Compound, System, Functional, Remark, Mean cation Bader charge in cation layer 8 (counted from the polarization's positive face) [e]
"freestanding (011)-oriented Hf₀.₅Zr₀.₅O₂ thin film 8 cation layers thick, cut from the ferroelectric orthorhombic Pca2_1 phase", "polar c axis, alternating Hf and Zr planes, 1×2 supercell, 3 OH⁻ adsorbed on the positive surface and 3 H⁺ on the negative surface per 75 Å² cell", r2SCAN+rVV10, not checked against measurements; it may have no barrier to the lower form; only metastable, 2.61